Computed values

With B3LYP-D4/C-PCM, we obtain for the intermediate in the aqueous cleavage of the Si-O bond of C8H24O4Si4 (SMILES C[Si]1(C)O[Si](C)(C)O[Si:1](C)(C)[O:2][Si](C)(C)O1, between its mapped atoms) by OH⁻ (3 further explicit waters, etchant at 1 mol/L, associative path; at this point: adduct) a Si–O_LG distance (LG: leaving group) of 1.859 Å.

Calculations on the first transition state in the aqueous cleavage of the Si-O bond of Si(CH3)2(OH)-OSiH3 (a cluster model of a low-k organosilicate) by water (helped by H3PO4) (3 further explicit waters, etchant at 1 mol/L, associative path; at this point: Si-O forms and 2 H transfers) with B3LYP-D4/C-PCM yield a Si–O_LG distance (LG: leaving group) of 1.886 Å, a magnitude of the unstable-mode frequency of 424 1/cm, a Si···O distance for the bond being formed of 2.056 Å and an entering group–reaction centre–leaving group angle of 173 deg.

With B3LYP-D4/C-PCM, we obtain for the first transition state in the aqueous cleavage of the Si-O bond of Si(OH)3-OSiH3 (a cluster model of SiO2) by H3PO4 with H3O⁺ (3 further explicit waters, etchant at 1 mol/L, its parts already together, associative path; at this point: Si-O forms and 2 H transfers) a Si–O_LG distance (LG: leaving group) of 1.627 Å, a magnitude of the unstable-mode frequency of 146 1/cm, a Si···O distance for the bond being formed of 2.149 Å and an entering group–reaction centre–leaving group angle of 86 deg.

Calculations on the fifth intermediate in the aqueous cleavage of the Si-O bond of SiF3-OPO(OH)2 (a cluster model of phosphosilicate glass) by HF2⁻ (3 further explicit waters, etchant at 1 mol/L, associative path; at this point: adduct) with B3LYP-D4/C-PCM yield a Si–O_LG distance (LG: leaving group) of 1.802 Å.

With B3LYP-D4/C-PCM, we obtain for the third transition state in the aqueous cleavage of the Si-O bond of SiF3-OB(OH)2 (a cluster model of borosilicate glass) by H3PO4 (3 further explicit waters, etchant at 1 mol/L, associative path; at this point: H transfer) a Si–O_LG distance (LG: leaving group) of 1.827 Å and a magnitude of the unstable-mode frequency of 652 1/cm.

With B3LYP-D4/C-PCM, we obtain for the fourth transition state in the aqueous cleavage of the Si-O bond of Si(OH)3-OAs(OH)2 (a cluster model of arsenic-doped oxide) by HF with H3O⁺ (3 further explicit waters, etchant at 1 mol/L, its parts already together, associative path; at this point: Si-O breaks) a Si–O_LG distance (LG: leaving group) of 2.354 Å and a magnitude of the unstable-mode frequency of 73 1/cm.

With B3LYP-D4/C-PCM, we obtain for the second intermediate in Si–O bond cleavage of Si(OH)₂F-OSi(OH)₃ (SiO₂ cluster model) by NH₃ in water (3 further explicit waters, etchant at 1 mol/L, associative path; at this point: adduct) a Si–O_LG distance (LG: leaving group) of 1.712 Å, a Si–N distance to the incoming group of 1.959 Å and an angle of the new bond relative to the bond to the leaving group of 88 deg.

With B3LYP-D4/C-PCM, we obtain for the first transition state in the aqueous cleavage of the Si-O bond of Si(CH3)2(CH2OC(O)(C(CH3)(=CH2)))-OCH3 by acid hydrolysis with H3O⁺ (3 further explicit waters, etchant at 1 mol/L, associative path; at this point: Si-O forms and H transfer) a Si–O_LG distance (LG: leaving group) of 1.828 Å, a magnitude of the unstable-mode frequency of 68 1/cm, a Si···O distance for the bond being formed of 2.381 Å and an entering group–reaction centre–leaving group angle of 176 deg.